{"compound": "Sn5Si3", "space_group": "P-43m", "method": "DFT-r2SCAN", "remark": "doubtful: it includes the strain energy of another functional's geometry", "ΔE_mix vs. Fd3̄m Si and Fd3̄m Sn [meV per atom]": 143.4}